First-principles data

r2SCAN+U run on Mn3MoO6 [Ia-3] finished: net moment = 1.50 μB/atom
r2SCAN+rVV10 run on Ag4Se [I4/m] finished: net moment = 0.00 μB/atom
r²SCAN run on Mn2B5 [P63/mmc] finished: net moment = 0.00 μB/atom
r²SCAN run on Ti2SiO6 [P222] finished: net moment = 0.00 μB/atom
r2SCAN+rVV10 run on NiScAlS4 [P21/m] finished: net moment = 0.00 μB/atom
r2SCAN+rVV10 run on Ag2RhSiSe5 [C2/m] finished: net moment = 0.00 μB/atom
r2SCAN+rVV10 run on RhSiSe3Cl [Cm] finished: net moment = 0.00 μB/atom
r²SCAN run on CrV7Si3BO16 [R3m] finished: net moment = 0.00 μB/atom
r²SCAN run on CeFe2BeB5 [Imm2] finished: net moment = 0.00 μB/atom
r²SCAN run on Mn4Ir3Ge [Pmmm] (remark: the magnetic order is undecided) finished: net moment = 0.11 μB/atom
r²SCAN run on Ti4Mn4Al [I4mm] finished: net moment = 0.00 μB/atom
r2SCAN+U run on TiVO4 [C2221] finished: net moment = 0.17 μB/atom
r²SCAN run on Na3PbTi2(CN2)6 [P-31m] (remark: the magnetic order is undecided) finished: net moment = 0.04 μB/atom
r2SCAN+rVV10 run on FeIn2SiSe6 [C2/c] finished: net moment = 0.00 μB/atom
r²SCAN run on Pb3Ni3O11 [Pn-3] finished: net moment = 0.00 μB/atom
r²SCAN run on BaLa2Mn3N6 [C2] finished: net moment = 0.08 μB/atom